DFT results

Calculations on ZnAu2Al (Cm) with r²SCAN yield an average distance from the Zn site to its 13 nearest neighbors of 2.904 Å.